Calculated properties

| formula | case | method | remark | ¹⁷O quadrupolar coupling constant C_Q [MHz] | EFG asymmetry parameter η |
|---|---|---|---|---|---|
| amorphous InGaZnO4 (cooled at 3 K/ps) | O atom (bonded to 1 In, 1 Ga and 1 Zn; to 1 In and 1 Ga without the defect; 2.62 Å from the defect) at an O vacancy holding two H (charge 0; as two H on metals; the missing O was bonded to 2 In, 1 Ga and 1 Zn; nearest metals Ga at 1.7 Å, Zn at 2.0 Å, In at 2.2 Å, In at 2.6 Å and Zn at 3.3 Å) | r²SCAN | such values missed their lab check; a learned potential made the glass | 4.01 | 0.82 |